SCAN gives NiAs-type AlAs (P63/mmc) (+2% uniaxial strain along [0001]) (remark: doubtful) a strain energy of 3.465 meV per atom.
PET-MAD-S 1.6 (machine-learned potential) predicts that Al3 Ni2 (Immm, no. 71) (+2% biaxial strain in the (100) plane, other dimensions held) has a strain energy of 9.473 meV per atom and an avg. in-plane stress (+ = tension) of 5.483 GPa.
PBEsol gives GaAlAsSb (Pmm2) (-2.4% biaxial strain in the (001) plane, other dimensions held) a strain energy of 13.48 meV per atom and an avg. in-plane stress (+ = tension) of -3.667 GPa.
HSE06 predicts that Ca1 Ir2 Zr1 (P4/mmm, no. 123) (-4.5% biaxial strain in the (001) plane) has a strain energy of 65.17 meV per atom and an avg. in-plane stress (+ = tension) of -12.10 GPa.
PBEsol gives O2 Sr1 Zn1 (R-3m, no. 166) (+2.4% biaxial strain in the (0001) plane, other dimensions held) a strain energy of 6.363 meV per atom and an avg. in-plane stress (+ = tension) of 2.600 GPa.
PET-OMAD-S+D3(BJ) (machine-learned potential) predicts that B1 Cl1 Se1 (Amm2, no. 38) (+1% uniaxial strain along [010]) (remark: doubtful: it relaxed to a cell whose proportions differ from the given one's by over 8%) has a strain energy of 0.103 meV per atom and a longitudinal stress in uniaxial tension (+) or compression (−) of 0.163 GPa.
r2SCAN+SOC gives Au2 Lu1 O6 Sc1 (P2/m, no. 10) (+4.5% biaxial strain in the (100) plane) a strain energy of 56.30 meV per atom and an avg. in-plane stress (+ = tension) of 13.92 GPa.
MACE-MPA-0 (machine-learned potential) predicts that Co3 Cs2 K1 Se6 (C2/m, no. 12) (-2.4% biaxial strain in the (100) plane) has a strain energy of 5.940 meV per atom and an avg. in-plane stress (+ = tension) of -1.802 GPa.
PBEsol gives Ge1 Mg4 N8 Si3 (P1, no. 1) (+2.4% uniaxial strain along [010], other dimensions held) a strain energy of 5.706 meV per atom and a longitudinal stress in uniaxial tension (+) or compression (−) of 6.893 GPa.
GFN1-xTB (tight binding) gives zinc-blende SiGe (F-43m) (+2.25% uniaxial strain along [110]) a strain energy of 3.585 meV per atom and a longitudinal stress in uniaxial tension (+) or compression (−) of 2.214 GPa.
rev-vdW-DF2 predicts that S2 Zr1 (P6_3mc, no. 186) (-4.5% biaxial strain in the (0001) plane, other dimensions held) has a strain energy of 50.66 meV per atom and an avg. in-plane stress (+ = tension) of -8.656 GPa.
PBEsol predicts that wolframite-type MgMoO4 (P2/c, no. 13) (-2.4% biaxial strain in the (001) plane) has a strain energy of 9.927 meV per atom and an avg. in-plane stress (+ = tension) of -6.328 GPa.
r2SCAN+D3(BJ) gives ordered In0.4Al0.6N (R3m, no. 160) (+2% biaxial strain in the (0001) plane) a strain energy of 11.19 meV per atom and an avg. in-plane stress (+ = tension) of 7.077 GPa.
SOGGA gives Cd1 Hg5 S4 Te2 (P3m1, no. 156) (+3% uniaxial strain along [11-20]) a strain energy of 3.142 meV per atom and a longitudinal stress in uniaxial tension (+) or compression (−) of 1.213 GPa.
r2SCAN predicts that ordered Hg0.6Zn0.4Te (I-4m2, no. 119) (-2.4% uniaxial strain along [001]) has a strain energy of 1.665 meV per atom and a longitudinal stress in uniaxial tension (+) or compression (−) of -0.660 GPa.
PBEsol predicts that Ga1 Ge1 P1 (P3m1, no. 156) (+4.5% shear strain between [0001] and [11-20]) has a strain energy of 6.077 meV per atom and a tangential stress of 2.056 GPa.
MACE-MPA-0 (machine-learned potential) gives Zn6S2TeSe3 (P1) (+0.75% uniaxial strain along [001]) a strain energy of 0.290 meV per atom and a longitudinal stress in uniaxial tension (+) or compression (−) of 0.536 GPa.
MACE-MPA-0 (machine-learned potential) gives ordered Cs0.2K0.8H (C2/m, no. 12) (-0.5% biaxial strain in the (001) plane) a strain energy of 0.142 meV per atom and an avg. in-plane stress (+ = tension) of -0.191 GPa.
rigid-ion Morse (force field) gives MgAl2O4 spinel (Fd-3m) (-1% uniaxial strain along [110]) a strain energy of 0.664 meV per atom and a longitudinal stress in uniaxial tension (+) or compression (−) of -2.290 GPa.
r2SCAN gives Ag2 Al2 S1 Se2 Te1 (C2, no. 5) (-0.5% biaxial strain in the (001) plane) a strain energy of 0.263 meV per atom and an avg. in-plane stress (+ = tension) of -0.342 GPa.
r2SCAN gives ordered Ga0.25Al0.75N (P-4m2, no. 115) (+2% biaxial strain in the (100) plane, other dimensions held) a strain energy of 12.92 meV per atom and an avg. in-plane stress (+ = tension) of 9.597 GPa.
optB88-vdW gives Ag2AsS3 (Imm2) (-4.5% biaxial strain in the (100) plane) (remark: doubtful) a strain energy of 16.05 meV per atom.
GFN1-xTB (tight binding) gives ordered AlP0.5As0.5 (P-4m2, no. 115) (-2.4% uniaxial strain along [001]) a strain energy of 2.217 meV per atom and a longitudinal stress in uniaxial tension (+) or compression (−) of -1.335 GPa.
PBEsol gives Cd3 Hg1 S1 Te3 (P3m1, no. 156) (-1.5% uniaxial strain along [11-20], other dimensions held) a strain energy of 1.335 meV per atom and a longitudinal stress in uniaxial tension (+) or compression (−) of -0.930 GPa.
MACE-MPA-0+D3(BJ) (machine-learned potential) gives Se4O9 (R-3) (-1% biaxial strain in the (0001) plane) a strain energy of 0.899 meV per atom and an avg. in-plane stress (+ = tension) of -1.123 GPa.
PET-MAD-S 1.6 (machine-learned potential) gives Al1 As2 Ga3 P2 (R3m, no. 160) (+1% biaxial strain in the (11-20) plane) a strain energy of 2.133 meV per atom and an avg. in-plane stress (+ = tension) of 1.545 GPa.
LDA predicts that Mg2 S4 Te1 Zn3 (R3m, no. 160) (-0.75% biaxial strain in the (0001) plane) has a strain energy of 0.940 meV per atom and an avg. in-plane stress (+ = tension) of -0.926 GPa.
PBEsol predicts that O2 Sr1 (Immm, no. 71) (+2% uniaxial strain along [100]) has a strain energy of 1.472 meV per atom and a longitudinal stress in uniaxial tension (+) or compression (−) of 1.677 GPa.
PBEsol predicts that H4 La4 S2 Se1 Te1 (C2/m, no. 12) (+0.8% biaxial strain in the (001) plane) has a strain energy of 1.262 meV per atom and an avg. in-plane stress (+ = tension) of 1.323 GPa.
rSCAN predicts that ordered MgS0.5Te0.5 (P3m1, no. 156) (+0.75% biaxial strain in the (0001) plane) has a strain energy of 0.645 meV per atom and an avg. in-plane stress (+ = tension) of 0.574 GPa.
PET-MAD-S 1.6 (machine-learned potential) predicts that Au2 K1 Rb1 S1 Se1 (Amm2, no. 38) (-0.5% biaxial strain in the (001) plane) has a strain energy of 0.144 meV per atom and an avg. in-plane stress (+ = tension) of -0.147 GPa.
GFN1-xTB (tight binding) gives ordered InP0.8Sb0.2 (Cm, no. 8) (+3% uniaxial strain along [100]) a strain energy of 5.321 meV per atom and a longitudinal stress in uniaxial tension (+) or compression (−) of 2.081 GPa.